Computed values

According to LAK, Cu$_{2}$Co$_{2}$YMg in Imm2 has a N(E) within ~0.4 eV of E$_{F}$ of 0.624 states/eV per atom, a DOS spin polarization near E$_{F}$ of -25.50 % and a max. atomic spin moment m$_{s}$ of 1.639 μB.
At the r2SCAN meta-GGA level, a neutral Mo vacancy in Ta₂MoAlN₂ in P2₁/m, monoclinic (24-atom supercell) shows a N(E) within ~0.4 eV of E$_{F}$ of 0.307 states/eV per atom.
According to DFT-LDA, MgZn2-type Mg$_{2}$Ba has a N(E) within ~0.4 eV of E$_{F}$ of 0.848 states/eV per atom.
At the mBEEF level, TcCaF$_{6}$ in Fm-3m (remark: doubtful: the average over energy may be far from the value at the Fermi level itself, and can even change the other way) shows a N(E) within ~0.4 eV of E$_{F}$ of 1.035 states/eV per atom.
At the rMS-RPBEl level, Cu$_{4}$Ag$_{8}$La in C2/m shows a N(E) within ~0.4 eV of E$_{F}$ of 0.353 states/eV per atom.
At the rev-vdW-DF2 level, a neutral V$_\text{Ru}$ center in Ru$_{2}$LaGeP in I4mm (simulation box of 25 atoms) shows a N(E) within ~0.4 eV of E$_{F}$ of 0.487 states/eV per atom.
At the r2SCAN+rVV10 level, Ni$_{12}$AuCo$_{14}$ in I4/mmm shows a N(E) within ~0.4 eV of E$_{F}$ of 0.905 states/eV per atom, a DOS spin polarization near E$_{F}$ of -70.40 % and a max. atomic spin moment m$_{s}$ of 1.988 μB.
According to DFT (PBEsol), a neutral V$_\text{Ag}$ center in AgPd$_{7}$ in Fm-3m (simulation box of 32 atoms) has a N(E) within ~0.4 eV of E$_{F}$ of 1.381 states/eV per atom.
At the AM05 level, a C$_\text{B}$ center in NbSc$_{2}$B$_{6}$ in P6/mmm (dopant: C, 16.7%) (remark: doubtful: the average over energy may be far from the value at the Fermi level itself, and can even change the other way) shows a N(E) within ~0.4 eV of E$_{F}$ of 0.129 states/eV per atom.
At the HSE06 hybrid DFT level, an Al$_\text{Si}$ center (site 3 of 3) in Pd$_{3}$PtCa$_{2}$Si$_{4}$ in C222 (on 1 of 12 sublattice sites) shows a N(E) within ~0.4 eV of E$_{F}$ of 0.344 states/eV per atom.
At the r2SCAN+D3(BJ)-ATM level, Al$_{4}$Zr$_{8}$CN$_{3}$ in P-3m1 shows a N(E) within ~0.4 eV of E$_{F}$ of 0.357 states/eV per atom.
According to DFT-LDA, Mo substituting for Ta (3-fold site) in Ta3InB2 in P63/mmc (1 in 18) has a N(E) within ~0.4 eV of E$_{F}$ of 0.309 states/eV per atom.
According to DFT-LDA, a neutral V$_\text{As}$ center (site 1 of 3) in Ga$_{8}$As$_{3}$Sb$_{5}$ in P1 (simulation box of 32 atoms) has a N(E) within ~0.4 eV of E$_{F}$ of 0.136 states/eV per atom.
At the DFT (PBEsol) level, Ni$_{3}$Pt$_{4}$Fe$_{2}$ in C2/m shows a N(E) within ~0.4 eV of E$_{F}$ of 1.069 states/eV per atom, a DOS spin polarization near E$_{F}$ of -31.84 % and a max. atomic spin moment m$_{s}$ of 3.018 μB.
According to DFT (PBEsol), an Ag$_\text{Au}$ center (14-fold site) in Au$_{3}$Mg$_{4}$As in R-3m (on 1 of 12 sublattice sites) has a N(E) within ~0.4 eV of E$_{F}$ of 0.279 states/eV per atom.
At the r2SCAN+rVV10 level, Bi5S7 in C2/m shows a N(E) within ~0.4 eV of E$_{F}$ of 0.293 states/eV per atom.
At the PBEsol+SOC level, a neutral V$_\text{Cr}$ center (8-fold site) in Al$_{4}$Cr$_{3}$ in I4/mmm (simulation box of 35 atoms) shows a N(E) within ~0.4 eV of E$_{F}$ of 0.647 states/eV per atom, a total spin magnetic moment of the cell of 7.789 μB, a max. atomic spin moment m$_{s}$ of 1.918 μB and a largest single-atom μ$_{orb}$ (magnitude) of 0.006 μB.
At the DFT (PBEsol) level, MoV$_{2}$B$_{6}$ in P6/mmm shows a N(E) within ~0.4 eV of E$_{F}$ of 0.423 states/eV per atom.
At the DFT-LDA level, Al$_{2}$InC in C2/m shows a N(E) within ~0.4 eV of E$_{F}$ of 0.142 states/eV per atom.
According to r2SCAN meta-GGA, a Sc$_\text{Zr}$ center in GaZnTiZr in I-4m2 (on 1 of 8 sublattice sites) has a N(E) within ~0.4 eV of E$_{F}$ of 0.725 states/eV per atom.
According to r2SCAN+D3(BJ), a neutral V$_\text{Au}$ center in AuMgSb in I-4m2 (-2% biaxial strain in the (001) plane, 24-atom supercell) has a N(E) within ~0.4 eV of E$_{F}$ of 0.127 states/eV per atom.
According to r2SCAN meta-GGA, Ni$_{6}$PtGe in P-6m2 has a N(E) within ~0.4 eV of E$_{F}$ of 1.083 states/eV per atom, a DOS spin polarization near E$_{F}$ of -53.86 % and a max. atomic spin moment m$_{s}$ of 0.530 μB.
At the SOGGA level, Ag$_{3}$GeS$_{4}$ in Pmn2$_{1}$ shows a N(E) within ~0.4 eV of E$_{F}$ of 0.597 states/eV per atom.
At the r2SCAN meta-GGA level, Ru$_{7}$Ba$_{2}$O$_{18}$ in P-1 (remark: doubtful) shows a N(E) within ~0.4 eV of E$_{F}$ of 0.339 states/eV per atom, a DOS spin polarization near E$_{F}$ of -14.98 % and a max. atomic spin moment m$_{s}$ of 1.286 μB.